Computed values

monoclinic BaMoO4 (C2/m), (010) surface, terminated by half a plane of O, with Ba, Mo (out of MoO2), 2 O (out of MoO2), half a plane of O and Ba2Mo2O4 beneath; r²SCAN; direction-averaged surface stress (tensile positive) 0.5 N/m
Co2Ni7 (P-31m), (10-11) surface, ending in CoNi2 over 3 Ni; r²SCAN; direction-averaged surface stress (tensile positive) 1.6 N/m
orthorhombic CaYCuTeSe2 (Cmcm), V_Te defect; HSE06 (remark: further charges may be stable); transition level ε(2+/0) measured from the VBM 0.52 eV; transition level ε(2+/0) measured down from the CBM 0.94 eV
orthorhombic PbO (Aem2); HSE06; calculated monolayer band gap 3.48 eV
monoclinic Bi10Mo3O24 (C2), Bi_i defect; r²SCAN with HSE06 band edges (remark: further charges may be stable); transition level ε(−/3−) measured from the VBM 3.09 eV; transition level ε(−/3−) measured down from the CBM 0.72 eV
BiCdS2Br (C2/m), interstitial H; HSE06 (remark: further charges may be stable); transition level ε(+/−) measured from the VBM 2.17 eV; transition level ε(+/−) measured down from the CBM 0.41 eV
Cs3Cr2Cl9 (P63/mmc), (10-11) surface, ending in Cl over Cs, from the bulk band edges; r²SCAN+U+rVV10; ionisation energy 6.56 eV
rhombohedral Ca3WO6 (R-3), Ca_W defect, Wyckoff site 3b, x = 0, y = 0, z = 0.5; HSE06; transition level ε(0/3−) measured from the VBM 2.46 eV; transition level ε(0/3−) measured down from the CBM 2.42 eV; transition level ε(3−/4−) measured from the VBM 2.97 eV; transition level ε(3−/4−) measured down from the CBM 1.91 eV